Simulation summary

formula  system  method  remark  result
clean Cu(111) surface after addition of 9.1 Cl/nm²  recoil ejection of Cl from the surface, 0.66 nm² slab at 0 K, outermost Cl launched along the outward normal, 3 bonds to substrate Cu  PBEsol on r2SCAN geometries  the same calculation in r2SCAN missed its lab check on differences between elements' cohesive energies  unrelaxed binding energy of Cl (cost of removal as a neutral atom, all atoms fixed) 2.96 eV
hydroxylated α-Al2O3(0001), with 5.1 terminal OH and 5.1 bridging OH per nm²  recoil ejection of Al(OH) from the surface, kick along the outward normal to the group Al(OH) as a whole, which has 3 Al-O bonds to the surface and whose Al lies 2.31 Å below the highest atom, 1.37 nm² cell at 0 K  HSE06 on r2SCAN geometries  not checked against measurements  energy to remove a neutral Al(OH) fragment to infinity without any relaxation 10.84 eV
initially bare amorphous HfO2 surface modified by 0.8 added HBr per nm²  recoil ejection of Br from the surface, topmost Br, bonded to 1 surface Hf atom, initial velocity along the outward normal, 1.19 nm² supercell, T = 0 K  r2SCAN+rVV10 on r2SCAN geometries  not checked against measurements; a learned potential made the glass  unrelaxed binding energy of Br (cost of removal as a neutral atom, all atoms fixed) 5.11 eV
Si0.5Ge0.5(100)-(2×1), with one H on each dimer atom, then modified (added O: 13.1 per nm²)  recoil ejection of Si(OH)2 from the surface, kick along the outward normal to the group Si(OH)2 as a whole, which has 2 Si-O bonds to the surface and whose Si lies 1.80 Å below the highest atom, 1.22 nm² cell at 0 K  DFT (r2SCAN)  not checked against measurements  energy to remove a neutral Si(OH)2 fragment to infinity without any relaxation 9.76 eV